Crystal	Symmetry	System	Functional	Remark	Result
NiSeS	P2<sub>1</sub>3	(001)-oriented surface, 11.3-Å-thick slab	HISS	doubtful	CBM depth below vacuum 4.85 eV
UCuGa intermetallic	P6<sub>3</sub>/mmc	(10-10)-oriented surface, 11.9-Å-thick slab	PBEsol+SOC	-	E<sub>vac</sub> − E<sub>F</sub> 4.62 eV
IrCo<sub>2</sub>Ga intermetallic	F-43m	(110)-oriented surface, 6.2-Å-thick slab	r2SCAN+rVV10	-	E<sub>vac</sub> − E<sub>F</sub> 4.94 eV
zinc gallium oxide (ZnGa<sub>2</sub>O<sub>4</sub>)	Imma	Al<sub>Zn</sub> center, 1/4 substitution	PET-MAD-S 1.6 (machine-learned potential)	-	energy of substitution -3.45 eV